Calculations on aluminum grain boundary diffusion in fcc copper at the Σ9 (221)[1-10] symmetric tilt GB with r²SCAN (remark: this method missed its lab check) yield an energy of substitutional Al above the most favourable Al configuration there of 0.00 eV, an energy of the Al–vacancy pair on the Cu lattice sites above the Al ground-state configuration there of 0.51 eV and a ΔE of the Al interstitial or interstitialcy vs. the most stable Al configuration there of 0.95 eV. Calculations on bulk diffusion of Al in Ru with PBEsol (remark: the same calculation in r2SCAN missed its lab check) yield an energy of substitutional Al above the most favourable Al configuration there of 0.00 eV and an energy of the Al–vacancy pair on the Ru lattice sites above the Al ground-state configuration there of 2.81 eV.